DFT-PBEsol predicts that Al2Ga3InSb6 [#156] has a formation energy from the elements of -0.10 eV atom⁻¹.
PET-OMat-S (machine-learned potential) gives GaLu5N8Y2 [#123] a formation energy from the elements of -1.61 eV atom⁻¹.